Simulation summary

Q: What does r2SCAN ΔSCF on r2SCAN+rVV10 geometries give for a Cl atom (in Cl2Hf; bonded to Hf, and to Hf of the surface) of the adsorbed product of the step O-H* + O-HfCl3* → (O)2HfCl2* + HCl (earlier: HfCl4 binds at O-H and loses Cl as HCl) on a-HfO2 (6.7 OH/nm²) (θ = 0.84 nm⁻²) (remark: its lab check passed, but had no case like this; one small patch, and a learned potential made the glass; the product may have lower forms)?
A: The core-level Cl 2p3/2 binding energy (from the vacuum level of the adsorbate-free surface, calibrated to one measured line) is 203.15 eV.